First-principles data

## GeO2 [C2/c]
GGA-PBEsol results
shortest distance from Ge to another atom: 1.722 Å